DFT results

formula, space group, method, result
monoclinic MnF4, "P21/c, No. 14", r²SCAN+U+rVV10, mean phonon frequency (Mn) 368 cm-1; mean phonon frequency (F) 346 cm-1
SrCaZnAsP, Cmc21, r2SCAN, mean phonon frequency (Sr) 107 cm-1; mean phonon frequency (Ca) 195 cm-1; mean phonon frequency (Zn) 132 cm-1; mean phonon frequency (As) 146 cm-1; mean phonon frequency (P) 235 cm-1
cubic Au3Pr3Sb4, "I-43d, No. 220", r²SCAN+rVV10, mean phonon frequency (Pr) 106 cm-1; mean phonon frequency (Au) 85 cm-1; mean phonon frequency (Sb) 118 cm-1
Eu2MgSi2O7, P-421m, r2SCAN, mean phonon frequency (Eu) 98 cm-1; mean phonon frequency (Mg) 368 cm-1; mean phonon frequency (Si) 586 cm-1; mean phonon frequency (O) 473 cm-1